DFT results

Crystal	Space group	Case	Functional	Remark	Isotropic ²⁹Si hyperfine parameter A_iso [MHz]	Anisotropic part b of the silicon-29 hyperfine interaction (where A∥ = a + 2b) [MHz]
silicon	-	bismuth substitutional paired with the nitrogen interstitial, charge +1, spin 1/2, about Cs symmetry, nucleus: Si with 4 Si at 2.34 to 2.36 Å, 5.73 Å from the atom with the most spin, mean of 2 alike	r2SCAN on HSE06 geometries	sensitive to the k-mesh; the isotropic part lacks core polarization	-9.11	-1.08
beta-silicon nitride	P6_3/m	silicon-on-nitrogen antisite paired with a silicon-on-nitrogen antisite, charge +1, spin 1/2, on the N site with 3 Si at a mean 1.73 Å and the N site with 3 Si at a mean 1.73 Å, about C3 symmetry, nucleus: Si with 4 Si at 2.20 to 2.43 Å, part of the defect, 2.43 Å from the atom with the most spin	r2SCAN on HSE06 geometries	this charge is never the stable one; the isotropic part lacks core polarization	-76.5	-40.3